According to r2SCAN, Lu$_{2}$Ti$_{2}$O$_{7}$ (No. 12) has an average distance between Lu and its 6 nearest neighbours of 2.219 Å.
At the r2SCAN level, YLuB$_{2}$ (No. 2) shows an average distance between Lu and its 6 nearest neighbours of 2.622 Å.